realgar (As₄S₄) (P2₁/c), (011)-oriented surface / r2SCAN+rVV10 / surface energy 0.17 J/m2
monoclinic ScTi₅N₃(100) surface (C2/m) / PBEsol / surface energy 1.74 J/m2
tetragonal Ba₂O(103) surface (P4/nmm) / r2SCAN+rVV10 / surface energy 0.36 J/m2
rhombohedral Al₄C₃(0001) surface (R3̄m) / r²SCAN / surface energy 1.22 J/m2
orthorhombic Ta₂C(111) surface (Pbcn) / r²SCAN / surface energy 3.06 J/m2
monoclinic AgZn₃Pd(PO₄)₃(101̄) surface (C2/c) / r2SCAN+rVV10 / surface energy 0.87 J/m2
monoclinic Rb₂CdSnS₄(100) surface (C2/c) / r²SCAN / surface energy 0.30 J/m2
triclinic Mg₃Zn₁₆AlO(OH)₂₀F₁₉(101) surface (P1) / r²SCAN / surface energy 0.68 J/m2
rhombohedral SrLaAlGeO₆(112̄0) surface (R3) / r²SCAN / surface energy 1.54 J/m2
OsIrSiP7 (P1), (120) surface / r²SCAN (remark: may be polar) / surface energy 1.51 J/m2
tetragonal W₂AlGeSi₂(001) surface (P4mm) / r²SCAN / surface energy 1.76 J/m2
hexagonal Lu₂Co₃Ga(0001) surface (P6₃/mmc) / r²SCAN / surface energy 1.64 J/m2
rhombohedral PmAl₃(101̄1) surface (R3̄m) / r²SCAN / surface energy 1.20 J/m2
rhombohedral NdAlO₃(011̄8) surface / r²SCAN / surface energy 1.73 J/m2
cubic LiNiCuSi(210) surface (F4̄3m), spin-unpolarized / r²SCAN / surface energy 1.51 J/m2
orthorhombic Ta₂Si₃As(010) surface (Cmcm) / r²SCAN / surface energy 0.84 J/m2
hexagonal NaNbTe₂(101̄0) surface (P6₃/mmc) / r2SCAN+rVV10 / surface energy 0.61 J/m2
orthorhombic Rb₂CdO₂(001) surface (Pbcn) / r2SCAN+rVV10 (remark: perhaps lowered by a distortion) / surface energy 0.55 J/m2
trigonal Zn₁₉S₁₈(011̄1) surface (P3m1) / r²SCAN (remark: may be polar) / surface energy 0.91 J/m2
orthorhombic Cu₃Ge(001) surface / r²SCAN / surface energy 1.04 J/m2
trigonal CsNO₂(011̄1) surface (P3₁21) / r²SCAN / surface energy 0.18 J/m2
tetragonal In₂TeSe₄(110) surface (I4/m) / r2SCAN+rVV10 / surface energy 0.36 J/m2
rhombohedral AlVO₃(101̄4) surface (R3̄) / r²SCAN / surface energy 1.67 J/m2
orthorhombic LuZr₂NiPt₂Sn₂Bi(001) surface (C222₁), spin-unpolarized / r²SCAN / surface energy 1.63 J/m2
rhombohedral Sr₄Ti₃GeO₁₂(213̄4) surface (R3̄m) / r²SCAN / surface energy 1.48 J/m2
monoclinic Al₂O₃(101̄) surface (C2/c) / r²SCAN / surface energy 1.65 J/m2; vs observed: Al2O3 (phase not stated): mean surface energy = 0.905 J/m² (polycrystal)
trigonal Mo₅Ga(011̄1) surface (P3̄m1) / r²SCAN / surface energy 2.71 J/m2
monoclinic Mg₂TiO₄(001) surface (P2/c) / r²SCAN / surface energy 1.17 J/m2
tetragonal HfAl₂(118) surface (I4₁/amd) / r²SCAN / surface energy 1.78 J/m2
tetragonal Ti₂NbAl(100) surface (I4/mmm) / r²SCAN / surface energy 2.01 J/m2
cubic Fe₃Pt(221) surface (Pm3̄n) / r²SCAN / surface energy 2.34 J/m2
monoclinic Y₂MgGeO₆(112) surface (P2₁/c) / r²SCAN / surface energy 1.45 J/m2